DFT results

mattagamite (cobalt ditelluride) by r2SCAN+rVV10 → magnetization M 0.3 μB/atom
K$_{3}$Ta$_{3}$O$_{6}$(BO$_{3}$)$_{2}$ in P$\bar{6}$2m by r²SCAN → magnetization M 0.0 μB/atom
Ga$_{3}$Si$_{5}$P$_{2}$ in I$\bar{4}$m2 by r²SCAN → magnetization M 0.0 μB/atom
Ba$_{8}$Pt$_{3}$As in P$\bar{3}$m1 by GGA-PBEsol → magnetization M 0.0 μB/atom
CoAlV$_{2}$O$_{8}$ in Pm by GGA-PBE → magnetization M 0.0 μB/atom
ScHf$_{2}$ZrN$_{4}$ in P4/mmm by r²SCAN → magnetization M 0.0 μB/atom
hexagonal SnZn4KAs2 in P-6m2, hexagonal by GGA-PBEsol → magnetization M 0.0 μB/atom
K$_{2}$In$_{2}$Al$_{3}$F$_{13}$ in C2/m by r2SCAN+rVV10 → magnetization M 0.0 μB/atom